Calculated properties

compound; case; functional; volume [Å³ per atom]
L11 PtCu; -2% uniaxial strain along [0001]; PET-OMat-S (machine-learned potential); 13.8